AlCuO2 (space group #156)
functional: MACE-MPA-0 (machine-learned potential)
elastic constant C44: 24.49 GPa
isotropic Poisson ratio (VRH): 0.327
polycrystalline longitudinal sound velocity: 5.638 km/s
isotropic aggregate V_S: 2.858 km/s
θ_D from elastic constants: 420.3 K